Computed values

NiZrF6 in Fm-3m, -0.75% biaxial strain in the (001) plane by PBE0-1/3 -> theoretical band gap 9.00 eV
Al<sub>2</sub>RbKS<sub>4</sub> in Pm by PBEsol (remark: doubtful: the cell and its end members may not have kept one structure) -> energy of mixing from RbAlS2 and KAlS2 in the Ama2 structure 0.462 meV/atom
SrBaRb<sub>2</sub>Sb<sub>2</sub> in P-4m2 by SevenNet-l3i5 (machine-learned potential) -> shear modulus (Hill average) 5.16 GPa, Young's modulus (Hill average) 13.99 GPa, elastic constant C11 22.77 GPa, elastic constant C12 15.45 GPa, elastic constant C13 10.61 GPa, elastic constant C33 27.53 GPa
Ru<sub>4</sub>ZrMg in F-43m by r²SCAN (remark: without LO-TO splitting) -> top optical phonon 311 cm⁻¹
Zn<sub>2</sub>Y<sub>2</sub>Te in P-6m2 by r²SCAN -> volume 24.4 Å³ per atom
PbZnBr2I2 in C2/m by HSE06+D3(BJ) -> volume 32.1 Å³ per atom
GaInSeTe in P3m1 by LDA -> lowest optical phonon at the zone centre (negative if imaginary) 17.77 cm⁻¹
Pd3Cu2Ge in Cmmm, -2% uniaxial strain along [010] by HSE06 -> theoretical band gap 0.00 eV